Computed values

monoclinic SnGeSi₂O₈ (Pm); LDA; hole mass (harmonic mean over directions) 1.393 m_e
AlSiGeTaO8 (I-4m2); PBE (remark: doubtful); hole mass (harmonic mean over directions) 1.439 m_e
trigonal ZnCdMgO₃ (P3m1); PBE (remark: doubtful); hole mass (harmonic mean over directions) 1.116 m_e
rhombohedral cadmium dichloride (CdCl₂) (R3̄m); vdW-DF-cx (remark: doubtful); hole mass (harmonic mean over directions) 1.536 m_e
hexagonal boron nitride (BN) (P6̄m2), 2D form, number of layers: 4; LDA; hole mass (harmonic mean over directions) 0.896 m_e
rhombohedral Hg₃B₂O₆ (R3̄c); PBE+D3(BJ) (remark: doubtful); hole mass (harmonic mean over directions) 3.876 m_e
monoclinic Sn₂Ge₄Se₃Te₃ (Cm); PBEsol (remark: doubtful: the gap is so narrow that the bands may be inverted); hole mass (harmonic mean over directions) 0.094 m_e
monoclinic Ir₂MnTiBr₁₂ (C2); rev-vdW-DF2; hole mass (harmonic mean over directions) 1.505 m_e; largest spin moment on one atom 4.272 μB; energy of mixing from TiIrBr6 and MnIrBr6 in the C2/c structure -30.91 meV/atom